DFT results

DFT (r2SCAN) run on orthorhombic MnFeSi5 in Cmmm, No. 65 finished: calculated VBM–CBM gap = 0.00 eV
LAK run on hexagonal LiCaP in P63/mmc, No. 194 finished: calculated VBM–CBM gap = 1.85 eV
hybrid DFT (HSE06) run on rhombohedral Sc2CS in R-3m, No. 166 finished: calculated VBM–CBM gap = 0.18 eV
hybrid DFT (HSE06) run on cubic MnN2 in Pa-3, No. 205 finished: calculated VBM–CBM gap = 0.00 eV
DFT (r2SCAN) run on orthorhombic lithium oxide in Fddd, No. 70 finished: calculated VBM–CBM gap = 4.65 eV; vs observed: Li2O (Fm-3m): band gap 8.0 eV (single crystal)
hybrid DFT (HSE06) run on HfTe3 in P21/m finished: calculated VBM–CBM gap = 0.00 eV
r2SCAN+rVV10 run on monoclinic Ga3S7 in Pc, No. 7 finished: calculated VBM–CBM gap = 1.96 eV
r2SCAN+rVV10 run on trigonal TiSbTe4 in P3, No. 143 finished: calculated VBM–CBM gap = 0.00 eV
DFT (r2SCAN) run on monoclinic Cu2ZnRuO4 in C2/c, No. 15 finished: calculated VBM–CBM gap = 0.00 eV
DFT (r2SCAN) run on NiAs-type IrTe finished: calculated VBM–CBM gap = 0.00 eV
r2SCAN+rVV10 run on triclinic VSF in P-1, No. 2 finished: calculated VBM–CBM gap = 0.06 eV
DFT (r2SCAN) run on LiAsF6 in R-3 finished: calculated VBM–CBM gap = 6.73 eV
hybrid DFT (HSE06) run on WMo2N6 in R32 finished: calculated VBM–CBM gap = 1.28 eV
DFT (r2SCAN) run on orthorhombic MnCoP in Pnma, No. 62 finished: calculated VBM–CBM gap = 0.00 eV
DFT (r2SCAN) run on monoclinic LaMgTiN3 in C2/c, No. 15 finished: calculated VBM–CBM gap = 0.56 eV
r2SCAN+rVV10 run on monoclinic LaLuTe3 in P21/m, No. 11 finished: calculated VBM–CBM gap = 0.57 eV